According to DD-r2SCAN, N on P's site in zinc-blende GaP (F-43m) (in its lowest form at each charge) (remark: not checked against measurements) has an isotropic elastic dipole in charge state 0 (positive for lattice expansion) of -12.4 eV.

According to DFT (PBEsol), a manganese substitutional (MnCu) in Cu (remark: this method missed its lab check) has an isotropic elastic dipole (positive for lattice expansion) of 2.3 eV.

At the DD-r2SCAN level, Be on C's site in C (Fd-3m) (in its lowest form at each charge) shows a principal value of the isotropic elastic dipole tensor, P, for q = -2 and EF = E_VBM (positive = expansive) of 11.9 eV.

At the RPBE level, manganese replacing cobalt (MnCo) in fluorite-type CoSi2 (No. 225) (remark: not checked against measurements) shows an isotropic elastic dipole (positive for lattice expansion) of 4.1 eV.